First-principles data

Crystal	Symmetry	System	Functional	Remark	Result
O/Ru(0001) at θ = 1/4 ML, hcp hollow sites, (2×2)	-	band of the C-C stretch of CH bonded to two C and Pt (mixed with the bend of CH bonded to two C and Pt; the 2nd highest in wavenumber of 4 such; one mode per cell) at the reacting site after the step Pt(MeCp)Me3 → C9H15Pt* + H* (Pt(MeCp)Me3 dissociates at a C-H bond of the ring's methyl), 1.0 nm² surface cell	rev-vdW-DF2	the product may have lower forms	average length of the stretching bonds 1.428 Å
a shorted capacitor of polar (Pca21) Hf0.5Zr0.5O2 (111) between Ru(0001) electrodes	-	6 cation planes thick, ordered alloy, hcp Ru strained to fit the film, abrupt single-domain model, polarization counted from cubic fluorite, with Ta in place of the metal of the electrode's first plane at its top interface, at the bottom electrode	LDA on r2SCAN+rVV10 geometries	the same calculation in r2SCAN+rVV10 missed its lab check; an electrode reconstructed; includes any change in the interface's bonding	ΔφBn on switching P from pointing toward the electrode to pointing away from it -0.25 eV
reaction AlH2(dmap)* → AlH2* + dmap* on Al-terminated NiAl(100)	-	dmap: 1-dimethylamino-2-propoxide	optB88-vdW//rev-vdW-DF2	this method puts whole depositions too far uphill	ΔE_rxn (species adsorbed separately) 0.34 eV
Si(100)-(2×1), with one H on each dimer atom	-	reaction Si-H* + Ge2H6 → Si-GeH3* + GeH4 (ligand exchange on a hydrogen-ended surface; GeH3 = germyl), 1.18 nm² cell	HSE06-D3(BJ)//r2SCAN+rVV10	its k-points omit Γ, so the gap may be too wide	calculated gap between the highest occupied and lowest unoccupied levels of the unreacted thin slab (surface states included) 2.12 eV; vacuum-aligned highest occupied eigenvalue of the initial slab -5.50 eV; pre-reaction slab LUMO (vs. vacuum) -3.38 eV; calculated gap between the highest occupied and lowest unoccupied levels of the thin slab at the transition state (surface states included) 2.08 eV; calculated post-reaction bandgap of the thin slab with surface states included and any volatile product desorbed 2.12 eV; E_HOMO − E_vac of the slab after the reaction step with any gaseous product removed -5.68 eV
amorphous oxide of In and Zn in the atomic ratio 1:1	-	O atom (bonded to 1 In and 2 Zn; 1.66 Å from the defect) at interstitial H (charge -1; as a hydroxyl; nearest metals Zn at 2.3 Å, In at 2.5 Å, Zn at 2.5 Å, Zn at 2.7 Å and In at 3.0 Å)	DFT (r2SCAN)	such values missed their lab check; a learned potential made the glass; it may ionize in a larger cell; metals trap two of the electrons, and in HSE06 such forms are almost never as stable as charge +1; includes a lasting rearrangement of the glass; the sign means little, as η is near 1	C_Q(¹⁷O) -4.32 MHz; electric field gradient asymmetry parameter 0.91
amorphous oxide of Ga and Zn in the atomic ratio 5:1	-	Ga atom (neighbours O at 1.85, 1.92, 1.92, 1.94 and 2.02 Å; nearest metal Ga at 2.88 Å; 4.95 Å from the defect) at an O vacancy with one H 2.3 Å away (charge 0; as H on metal; the missing O was bonded to 3 Ga; the metals nearest to the vacant site are Ga at 1.8 Å, Ga at 2.0 Å, Ga at 2.2 Å, Ga at 3.1 Å and Zn at 3.4 Å)	LAK on r2SCAN geometries	a learned potential made the glass; this form is never the stable one in HSE06	integrated s spin density within the atom's PAW sphere 0.003 electrons; spin-up minus spin-down p occupancy of the atom's PAW sphere 0.002 electrons; d spin density integrated over the atom's PAW sphere 0.001 electrons
amorphous In-Ga-Zn oxide (In:Ga:Zn = 1:3:2)	-	O atom (bonded to 1 Ga and 2 Zn; 3.11 Å from the defect) at an O vacancy (charge +2; the missing O was bonded to 3 Ga; nearest metals Ga at 1.9 Å, Ga at 2.1 Å, Ga at 2.4 Å, Ga at 3.3 Å and Ga at 3.3 Å)	DFT (r2SCAN)	not checked against measurements; a learned potential made the glass; includes a lasting rearrangement of the glass; without the cell's charged background, about 0.2 eV higher per unit of positive charge; with the core hole its sign may differ	O 1s BE shift (initial state only) vs. mean O BE of the defect-free film -0.36 eV; initial-state contribution to the O 1s binding energy shift, referenced to the same atom with no defect present -0.21 eV
rocksalt-structured AlN with 2.08% of its cation sites taken by Li and 4.17% by Hf	-	fully relaxed Al45Hf2LiN48 supercell, one special quasi-random structure	r2SCAN+rVV10	the same calculation in HSE06 missed its lab check	calculated electronic band gap (counting any defect levels) 2.66 eV
wurtzite GaN	P63mc	interstitial Na, charge +1, no free-carrier scattering, 1e20 defects/cm³	r2SCAN + T-matrix and Boltzmann transport	this method missed its lab check on dopants that give free carriers; the defect's scattering is probably a little low	mean phonon-defect scattering rate at 1 THz (force-constant perturbation only) 0.031 ns⁻¹; mean phonon-defect scattering rate at 1.5 THz (force-constant perturbation only) 0.16 ns⁻¹; mean phonon-defect scattering rate at 2 THz (force-constant perturbation only) 0.53 ns⁻¹; mean phonon-defect scattering rate at 3 THz (force-constant perturbation only) 3.4 ns⁻¹; mean phonon-defect scattering rate at 4 THz (force-constant perturbation only) 43 ns⁻¹; mean phonon-defect scattering rate at 6 THz (force-constant perturbation only) 84 ns⁻¹
amorphous In-Ga oxide (In:Ga = 1:1)	-	In atom (neighbours O at 2.03, 2.04, 2.06 and 2.11 Å; nearest metal In at 3.24 Å; 2.44 Å from the defect) at an O vacancy (charge +2; the missing O was bonded to 1 In and 2 Ga; nearest metals In at 2.4 Å, Ga at 2.9 Å, In at 3.3 Å, Ga at 3.4 Å and Ga at 3.5 Å)	LAK on r2SCAN geometries	such values missed their lab check, which had only other elements; a learned potential made the glass; includes a lasting rearrangement of the glass	¹¹⁵In NMR quadrupolar coupling parameter C_Q -289 MHz; electric field gradient asymmetry parameter 0.33
substitutional Mn on a Ti site at the C54 TiSi2(001)/bcc Ta(110) coincidence interface	-	substituting on the most open Ti site, one solute atom per 1.18 nm², matched at 6:15 surface cells, rotated by 10.7°, Ta strained by 1.6% and 0.2%, with a the shortest axis and c the longest	DFT (r2SCAN)	not checked against measurements; an idealized interface, with no sites tried inside the Ta	energy of the segregated solute minus that of the solute on a substitutional site in bulk TiSi2 -0.67 eV
AlN (aluminum nitride)	-	Ca–Ca defect pair (Ca_Al–Ca_Al), charge -1, spin 1/2, about Cs symmetry, nucleus: N with 4 Al at 1.87 to 1.91 Å, 2.83 Å from the atom with the most spin, mean of 2 alike	hybrid DFT (HSE06)	-	isotropic hyperfine parameter A_iso of ¹⁴N 3.94 MHz; dipolar hyperfine coupling T of ¹⁴N (A∥ = A_iso + 2T) 2.53 MHz; ¹⁴N quadrupole coupling constant e²qQ/h 0.20 MHz; asymmetry parameter η 0.37; integrated spin magnetization in the atom's Voronoi volume 0.043 electrons; PAW-sphere s spin population of the atom 0.002 electrons